{"compound": "CaLa2Se4", "space_group": "Cmcm", "method": "r²SCAN+rVV10", "occupation n_5d per La atom": 1.8, "occupation n_4f per La atom": 0.2, "occupied La 4f band center relative to the valence band maximum [eV]": -1.01, "occupation n_4p per Se atom": 4.9, "occupied Se 4p band center relative to the valence band maximum [eV]": -1.50}
{"compound": "Li5CuF8", "space_group": "R-3m", "method": "r2SCAN meta-GGA", "occupation n_3d per Cu atom": 8.7, "occupied Cu 3d band center relative to the valence band maximum [eV]": -3.33, "occupation n_2p per F atom": 5.7, "occupied F 2p band center relative to the valence band maximum [eV]": -1.71}
{"compound": "Ta4Ni3Te16", "space_group": "C2/m", "method": "r²SCAN+rVV10", "occupation n_5p per Te atom": 4.2, "occupied Te 5p band center relative to the Fermi level [eV]": -3.18}
{"compound": "Y6Zn5Ga", "space_group": "Cmmm", "method": "r2SCAN meta-GGA", "occupation n_4d per Y atom": 2.4, "occupied Y 4d band center relative to the Fermi level [eV]": -1.78, "occupation n_3d per Zn atom": 9.9, "occupied Zn 3d band center relative to the Fermi level [eV]": -7.20, "occupation n_4s per Ga atom": 1.2, "occupied Ga 4s band center relative to the Fermi level [eV]": -6.31}
{"compound": "KScGeTe3", "space_group": "P2_1/m", "method": "r²SCAN+rVV10", "occupation n_4p per Ge atom": 2.3, "occupation n_5s per Te atom": 1.8, "occupied Te 5s band center relative to the valence band maximum [eV]": -10.82, "occupation n_5p per Te atom": 4.6, "occupied Te 5p band center relative to the valence band maximum [eV]": -2.28}
{"compound": "La3In2Al4", "space_group": "C2/m", "method": "r2SCAN meta-GGA", "occupation n_5p per In atom": 2.3, "occupied In 5p band center relative to the Fermi level [eV]": -1.95, "occupation n_3p per Al atom": 2.2, "occupied Al 3p band center relative to the Fermi level [eV]": -1.99}
{"compound": "Nb2Pd8Ge", "space_group": "Immm", "method": "r2SCAN meta-GGA", "occupation n_4d per Nb atom": 4.0, "occupied Nb 4d band center relative to the Fermi level [eV]": -3.09, "occupation n_4d per Pd atom": 9.2, "occupied Pd 4d band center relative to the Fermi level [eV]": -3.61, "occupation n_4s per Ge atom": 1.4, "occupied Ge 4s band center relative to the Fermi level [eV]": -9.93}
{"compound": "TbNiIn", "space_group": "P-62m", "method": "r2SCAN meta-GGA", "occupation n_5d per Tb atom": 2.2, "occupied Tb 5d band center relative to the Fermi level [eV]": -2.10, "occupation n_3d per Ni atom": 8.9, "occupied Ni 3d band center relative to the Fermi level [eV]": -1.62, "occupation n_5s per In atom": 1.1, "occupied In 5s band center relative to the Fermi level [eV]": -5.88}
{"compound": "Rb2PaI2Cl4", "space_group": "I4/mmm", "method": "r²SCAN+rVV10", "occupation n_4p per Rb atom": 6.0, "occupied Rb 4p band center relative to the valence band maximum [eV]": -11.86, "occupation n_6d per Pa atom": 2.3, "occupation n_5f per Pa atom": 1.9, "occupied Pa 5f band center relative to the valence band maximum [eV]": -1.48, "occupation n_5p per I atom": 5.4}
{"compound": "Zr2AsP", "space_group": "P6_3/mmc", "method": "r2SCAN meta-GGA", "occupation n_4d per Zr atom": 3.1, "occupied Zr 4d band center relative to the Fermi level [eV]": -3.07, "occupation n_4s per As atom": 1.5, "occupied As 4s band center relative to the Fermi level [eV]": -11.26, "occupation n_4p per As atom": 3.8, "occupied As 4p band center relative to the Fermi level [eV]": -3.26}
{"compound": "CsRbNaF3", "space_group": "P2_1/m", "method": "r2SCAN meta-GGA", "occupation n_5p per Cs atom": 5.9, "occupied Cs 5p band center relative to the valence band maximum [eV]": -5.23, "occupation n_4p per Rb atom": 6.0, "occupied Rb 4p band center relative to the valence band maximum [eV]": -7.49, "occupation n_2p per F atom": 5.8, "occupied F 2p band center relative to the valence band maximum [eV]": -0.50}
{"compound": "V4AlSn", "space_group": "P4/mmm", "method": "r2SCAN meta-GGA", "occupation n_5p per Sn atom": 3.0, "occupied Sn 5p band center relative to the Fermi level [eV]": -3.52}
{"compound": "Ba3Ru2O9", "space_group": "R-3c", "method": "r2SCAN meta-GGA", "occupation n_5p per Ba atom": 5.9, "occupied Ba 5p band center relative to the Fermi level [eV]": -11.62, "occupation n_4d per Ru atom": 5.5, "occupied Ru 4d band center relative to the Fermi level [eV]": -5.17, "occupation n_2p per O atom": 4.9, "occupied O 2p band center relative to the Fermi level [eV]": -3.27}
{"compound": "KSiBO4", "space_group": "P31c", "method": "r2SCAN meta-GGA", "occupation n_3p per K atom": 6.0, "occupied K 3p band center relative to the valence band maximum [eV]": -11.24, "occupation n_3p per Si atom": 1.0, "occupied Si 3p band center relative to the valence band maximum [eV]": -5.00, "occupation n_2p per B atom": 1.1, "occupied B 2p band center relative to the valence band maximum [eV]": -6.15}
{"compound": "Sc2HfRu3", "space_group": "P-3m1", "method": "r2SCAN meta-GGA", "occupation n_3d per Sc atom": 1.8, "occupied Sc 3d band center relative to the Fermi level [eV]": -1.87, "occupation n_5d per Hf atom": 2.9, "occupied Hf 5d band center relative to the Fermi level [eV]": -2.31, "occupation n_4d per Ru atom": 7.5, "occupied Ru 4d band center relative to the Fermi level [eV]": -1.85}
{"compound": "monoclinic cadmium metasilicate", "method": "r2SCAN meta-GGA", "occupation n_4d per Cd atom": 9.9, "occupied Cd 4d band center relative to the valence band maximum [eV]": -5.85, "occupation n_3p per Si atom": 0.9, "occupied Si 3p band center relative to the valence band maximum [eV]": -4.27, "occupation n_2p per O atom": 5.2, "occupied O 2p band center relative to the valence band maximum [eV]": -2.54}
{"compound": "Ba2MgPd4Sn3", "space_group": "P-4m2", "method": "r2SCAN meta-GGA", "occupation n_5p per Ba atom": 6.0, "occupied Ba 5p band center relative to the Fermi level [eV]": -13.52, "occupation n_4d per Pd atom": 9.5, "occupied Pd 4d band center relative to the Fermi level [eV]": -3.06, "occupation n_5s per Sn atom": 1.6, "occupied Sn 5s band center relative to the Fermi level [eV]": -7.39}
{"compound": "CaY2In9", "space_group": "P4/mmm", "method": "r2SCAN meta-GGA", "occupation n_4d per Y atom": 2.3, "occupied Y 4d band center relative to the Fermi level [eV]": -2.21, "occupation n_5s per In atom": 1.2, "occupied In 5s band center relative to the Fermi level [eV]": -5.39, "occupation n_5p per In atom": 2.0, "occupied In 5p band center relative to the Fermi level [eV]": -3.01}
{"compound": "Cd2Fe(PO4)2", "space_group": "P-1", "method": "r²SCAN+U", "occupation n_4d per Cd atom": 9.9, "occupied Cd 4d band center relative to the valence band maximum [eV]": -7.20, "occupation n_3d per Fe atom": 6.1, "occupied Fe 3d band center relative to the valence band maximum [eV]": -3.37, "occupation n_3p per P atom": 1.0, "occupied P 3p band center relative to the valence band maximum [eV]": -6.08}
{"compound": "Sr2FeHfO6", "space_group": "C2/m", "method": "r²SCAN+U", "occupation n_3d per Fe atom": 5.6, "occupied Fe 3d band center relative to the Fermi level [eV]": -6.00, "occupation n_5d per Hf atom": 1.8, "occupied Hf 5d band center relative to the Fermi level [eV]": -3.54, "occupation n_2p per O atom": 5.1, "occupied O 2p band center relative to the Fermi level [eV]": -2.57}
{"compound": "Au4InGa2", "space_group": "R-3m", "method": "r2SCAN meta-GGA", "occupation n_5d per Au atom": 9.6, "occupied Au 5d band center relative to the Fermi level [eV]": -4.82, "occupation n_5s per In atom": 1.4, "occupied In 5s band center relative to the Fermi level [eV]": -5.70, "occupation n_5p per In atom": 2.1, "occupied In 5p band center relative to the Fermi level [eV]": -3.43}
{"compound": "KAgZrSeS2", "space_group": "P21/m", "method": "r2SCAN meta-GGA", "occupation n_3p per K atom": 6.0, "occupied K 3p band center relative to the valence band maximum [eV]": -14.20, "occupation n_4d per Ag atom": 9.8, "occupied Ag 4d band center relative to the valence band maximum [eV]": -4.46, "occupation n_4d per Zr atom": 2.6, "occupation n_4p per Se atom": 4.8}
{"compound": "Mo4AlGeC2", "space_group": "P-6m2", "method": "r2SCAN meta-GGA", "occupation n_4p per Ge atom": 2.7, "occupied Ge 4p band center relative to the Fermi level [eV]": -4.11, "occupation n_2p per C atom": 3.1, "occupied C 2p band center relative to the Fermi level [eV]": -5.80}
{"compound": "Ni2RhIr", "space_group": "Pmm2", "method": "r2SCAN meta-GGA", "occupation n_3d per Ni atom": 8.8, "occupied Ni 3d band center relative to the Fermi level [eV]": -2.10, "occupation n_4d per Rh atom": 8.2, "occupied Rh 4d band center relative to the Fermi level [eV]": -3.39, "occupation n_5d per Ir atom": 7.9, "occupied Ir 5d band center relative to the Fermi level [eV]": -3.82}
{"compound": "CaAg2SiTe4", "space_group": "I222", "method": "r²SCAN+rVV10", "occupation n_4d per Ag atom": 9.8, "occupied Ag 4d band center relative to the Fermi level [eV]": -4.86, "occupation n_3p per Si atom": 2.5, "occupation n_5s per Te atom": 1.8, "occupied Te 5s band center relative to the Fermi level [eV]": -12.01, "occupation n_5p per Te atom": 4.7}
{"compound": "MgGe(SO4)3", "space_group": "R3c", "method": "r2SCAN meta-GGA", "occupation n_4s per Ge atom": 0.6, "occupied Ge 4s band center relative to the valence band maximum [eV]": -10.61, "occupation n_4p per Ge atom": 1.1, "occupied Ge 4p band center relative to the valence band maximum [eV]": -7.74, "occupation n_3p per S atom": 1.2, "occupied S 3p band center relative to the valence band maximum [eV]": -6.32}
{"compound": "Ba2AuZn3Ga4", "space_group": "P-4m2", "method": "r2SCAN meta-GGA", "occupation n_5p per Ba atom": 6.0, "occupied Ba 5p band center relative to the Fermi level [eV]": -13.36, "occupation n_5d per Au atom": 9.6, "occupied Au 5d band center relative to the Fermi level [eV]": -4.82, "occupation n_3d per Zn atom": 10, "occupied Zn 3d band center relative to the Fermi level [eV]": -7.33}
{"compound": "Mg2TiAu3", "space_group": "P4/mmm", "method": "r2SCAN meta-GGA", "occupation n_3d per Ti atom": 2.9, "occupied Ti 3d band center relative to the Fermi level [eV]": -1.77, "occupation n_5d per Au atom": 9.7, "occupied Au 5d band center relative to the Fermi level [eV]": -5.12}
{"compound": "Rb3HBrCl", "space_group": "P2_1/m", "method": "r²SCAN+rVV10", "occupation n_4p per Rb atom": 6.0, "occupied Rb 4p band center relative to the valence band maximum [eV]": -10.51, "occupation n_1s per H atom": 1.6, "occupied H 1s band center relative to the valence band maximum [eV]": -0.14, "occupation n_4p per Br atom": 5.8, "occupied Br 4p band center relative to the valence band maximum [eV]": -2.33}
{"compound": "Sr2Pd4AgSb3", "space_group": "P-4m2", "method": "r2SCAN meta-GGA", "occupation n_5p per Sb atom": 3.8, "occupied Sb 5p band center relative to the Fermi level [eV]": -3.17}
{"compound": "AuSb2 (gold diantimonide)", "space_group": "P-3m1", "method": "r²SCAN+rVV10", "occupation n_5d per Au atom": 9.6, "occupied Au 5d band center relative to the Fermi level [eV]": -5.17, "occupation n_5s per Sb atom": 1.8, "occupied Sb 5s band center relative to the Fermi level [eV]": -9.16, "occupation n_5p per Sb atom": 3.3, "occupied Sb 5p band center relative to the Fermi level [eV]": -3.24}
{"compound": "Ca2Ni7AlP3", "space_group": "I-4m2", "method": "r2SCAN meta-GGA", "occupation n_3d per Ni atom": 8.9, "occupied Ni 3d band center relative to the Fermi level [eV]": -2.03, "occupation n_3p per Al atom": 2.6, "occupied Al 3p band center relative to the Fermi level [eV]": -4.02, "occupation n_3p per P atom": 4.2, "occupied P 3p band center relative to the Fermi level [eV]": -4.26}